Q: What does PBE give for AlCu₂Hf (space group P4mm) (lattice parameters set to TiCu₂Al values)?
A: The average DOS within approximately ±0.2 eV of the Fermi level is 0.545 states/eV per atom and the average v_F is 4.660 10⁵ m/s.

Q: What does rev-vdW-DF2 give for PtZrAs₂Br₂ (space group Pm) (lattice parameters set to ZrPtP₂Br₂ values) (remark: doubtful)?
A: The average DOS within approximately ±0.2 eV of the Fermi level is 0.284 states/eV per atom.

Task: estimate the LDA result for Sn₂Ni₃Sb₂ (space group Cm) ((001) in-plane biaxial strain of -2%).
Answer: average DOS within approximately ±0.2 eV of the Fermi level 0.383 states/eV per atom, strain energy 8.381 meV atom⁻¹ and mean in-plane stress (negative in compression) -3.896 GPa

Q: What does PW91 give for ordered Mo₀.₅W₀.₅ (space group Cmm2) (lattice parameters set to TaW values)?
A: The average DOS within approximately ±0.2 eV of the Fermi level is 0.572 states/eV per atom.

Q: What does rev-vdW-DF2 give for CrWS₄ (space group P6̄m2) (lattice parameters set to WCrSe₄ values) (remark: doubtful)?
A: The average DOS within approximately ±0.2 eV of the Fermi level is 0.144 states/eV per atom.

Task: estimate the PBE result for CSi7 (space group Cm).
Answer: average DOS within approximately ±0.2 eV of the Fermi level 0.052 states/eV per atom

Q: What does PBEsol give for Al₂YbSb₂ (space group P3̄m1)?
A: The average DOS within approximately ±0.2 eV of the Fermi level is 0.273 states/eV per atom.

Task: estimate the PBEsol result for AuW (space group Pm3̄m).
Answer: average DOS within approximately ±0.2 eV of the Fermi level 1.259 states/eV per atom and average v_F 3.607 10⁵ m/s

Task: estimate the r2SCAN result for L12 Co₃Ti (space group Pm3̄m) (remark: doubtful).
Answer: average DOS within approximately ±0.2 eV of the Fermi level 0.783 states/eV per atom, average v_F 2.959 10⁵ m/s, spin polarization near E_F -91.03 % and maximum local spin moment 1.342 μB

Task: estimate the LDA result for NiAs-type TiTe (space group P63/mmc).
Answer: average DOS within approximately ±0.2 eV of the Fermi level 0.694 states/eV per atom

Task: estimate the rev-vdW-DF2 result for InCuAu₂ (space group Pmmm).
Answer: average DOS within approximately ±0.2 eV of the Fermi level 0.297 states/eV per atom and average v_F 11.27 10⁵ m/s

Q: What does AM05 give for V4CN3 (space group Pm-3m)?
A: The average DOS within approximately ±0.2 eV of the Fermi level is 0.780 states/eV per atom.

Q: What does rev-vdW-DF2 give for body-centered cubic metallic silver?
A: The average DOS within approximately ±0.2 eV of the Fermi level is 0.282 states/eV per atom and the average v_F is 13.91 10⁵ m/s.

Q: What does revTPSS give for Nb2WCN2 (space group P3m1) (+0.8% uniaxial strain along [0001])?
A: The average DOS within approximately ±0.2 eV of the Fermi level is 0.161 states/eV per atom.

Q: What does WC give for PdCoNiMn (space group P4mm)?
A: The average DOS within approximately ±0.2 eV of the Fermi level is 0.950 states/eV per atom, the average v_F is 2.600 10⁵ m/s, the spin polarization near E_F is -64.28 % and the maximum local spin moment is 3.415 μB.

Task: estimate the AM05 result for RbCuAlN2 (space group P-4m2) (-0.5% biaxial strain in the (001) plane).
Answer: average DOS within approximately ±0.2 eV of the Fermi level 0.560 states/eV per atom, spin polarization near E_F 22.35 % and maximum local spin moment 0.242 μB